* Nb3C2 [R-3c], (0001) surface, 7.5 Å film: PBEsol+DMFT calculated band-gap energy 0.00 eV
* rhombohedral GaNi2La [R-3m], (11-20) face, 12.4 Å film: LDA work function 3.69 eV
* Ti2NAs [R3m], (11-20) surface, 4.7 Å film: HSE06 IP 4.21 eV
* hexagonal Zn6Au6Ca [P6/mmm], neutral H interstitial defect, 39-atom cell: r2SCAN displacement d_max of the most displaced host atom 0.523 Å
* RuIr2NiAl4 [P4mm], (110) surface, 4.2 Å film: r2SCAN calculated band-gap energy 0.00 eV
* tetragonal AlIn3Ag4Sr2 [P-4m2], neutral In-on-Ag antisite defect (site 1 of 3), 30-atom cell, from the pure elements: vdW-DF-cx (remark: doubtful: it includes the strain energy of another functional's geometry) defect formation energy -0.35 eV
* monoclinic SnInLa3CaGe4 [Pm]: BEEF-vdW N(E) within ~0.4 eV of E_F 0.461 states/eV per atom, energy of mixing ΔE_mix (reference states: La4InSnGe4 and Ca4InSnGe4, both in space group P4/m) -8.496 meV atom⁻¹
* SnGeSi3 [C2/m], neutral Sn vacancy, 30-atom cell: PBEsol N(E) within ~0.4 eV of E_F 0.195 states/eV per atom